According to r2SCAN+rVV10, the etch step (*Si)SiH3 → *SiH + SiH2(g) (SiH2 leaving; once the site has reacted with 2 H2) on (2×1) Si(100) with one hydrogen atom chemisorbed on each atom of the surface dimers (1.18 nm² surface cell) (remark: its k-points omit Γ, so the gap may be too wide) has a HOMO level of the slab before the etch step (E$_{vac}$ = 0) of -5.30 eV and a position of the slab's lowest empty level prior to reaction, with the vacuum level set to zero of -3.49 eV.
At the r2SCAN+rVV10 level, the etch step (*O)3SiF + COF2(g) → (*O)2SiF2 + *OCOF (COF2 breaking the Si-O back bond) on fluorine-covered α-cristobalite SiO$_{2}$(101) at 4.9 F atoms/nm² (1.63 nm² surface cell) shows a HOMO level of the slab before the etch step (E$_{vac}$ = 0) of -9.39 eV, a position of the slab's lowest empty level prior to reaction, with the vacuum level set to zero of -2.32 eV and a μ$_{⊥}$(TS) − μ$_{⊥}$(initial surface) per cell, positive toward the vacuum of 0.05 e Å.
At the r2SCAN+rVV10 level, the reaction N-SiH2(NEt2)* + N → N-SiH(NEt2)* + NH (hydrogen abstraction by a radical; following N-H* + SiH2(NEt2)2 → N-SiH2(NEt2)* + HNEt2; the grafted Si is bonded to one NH of the surface) on (0001)-oriented beta-Si$_{3}$N$_{4}$ with surface concentrations of 6.0 NH$_{2}$/nm2 and 6.0 NH/nm2 (1.50 nm² supercell) shows an ε$_{HOMO}$ of the product slab relative to the vacuum level after removal of any volatile product of -3.78 eV, an E$_{LUMO}$ of the reacted slab vs. vacuum (any gas-phase product removed) of -1.72 eV and a shift in the cell's dipole toward the vacuum after the step and purge of any gaseous product, referenced to the pre-step surface of 0.00 e Å.
According to HSE06//r2SCAN+rVV10, the ($\bar{1}$11) surface of monoclinic HfO$_{2}$, bare at first, then loaded with 0.8 HF per nm² (1.31 nm² surface cell) (remark: a rebuilt layer, which a real surface needn't reach) has a valence band maximum of the slab relative to vacuum of -7.38 eV and an absolute conduction band edge energy of the slab (vacuum scale) of -1.76 eV.
According to HSE06//r2SCAN+rVV10, initially bare diamond(100), with symmetric dimers (2×1), after adsorbing 15.8 F per nm² (1.01 nm² cell) (remark: r2SCAN+rVV10 missed its lab check on level shifts; r2SCAN+rVV10's magnetism here may be an artefact) has a valence band maximum of the slab relative to vacuum of -9.03 eV and an absolute conduction band edge energy of the slab (vacuum scale) of -4.96 eV.